Simulation summary

compound & symmetry & functional & mean Fermi velocity [10⁵ m/s] & shear modulus (Hill average) [GPa] & Young's modulus (Hill average) [GPa] & elastic constant C11 [GPa] & elastic constant C12 [GPa] & elastic constant C44 [GPa] & experiment \\
\hline
Mo & Im-3m & PBEsol & 7.888 & 124.0 & 323.7 & 488.1 & 172.0 & 105.3 & shear modulus = 126 GPa (polycrystal, 293 K), Young's modulus = 325 GPa (bcc), C11 = 441 GPa (bcc, single crystal, 300 K, adiabatic), C12 = 176 GPa (bcc), C44 = 109.2 GPa (bcc, 298 K) \\